First-principles data

L10 NiCu
functional: MACE-MPA-0 (machine-learned potential)
ΔEf: 0.05 eV atom⁻¹

Zr3Cu3AuPb2 (space group P-62m)
functional: SevenNet-l3i5 (machine-learned potential)
ΔEf: -0.14 eV atom⁻¹